Q: What does r2SCAN+U give for a (111) slab of cubic Ra2CaWO6 (#225)?
A: The surface energy is 1.1 J/m2.

Task: estimate the phonons alone in r2SCAN, at 300 K result for orthorhombic HoAlB4 (#65).
Answer: mean free path of electrons at 300 K in r2SCAN 24.1 nm

Q: What does r2SCAN+rVV10 give for orthorhombic Ta2MoO8 (#35)?
A: The energy of formation is -2.8 eV/atom.

Task: estimate the r2SCAN result for tetragonal Li2FeCoAs2 (#115).
Answer: density 5.13 g/cm³, energy above competing phases 36 meV/atom, cohesive energy 3.52 eV/atom and states at Fermi level 0.34 per eV per atom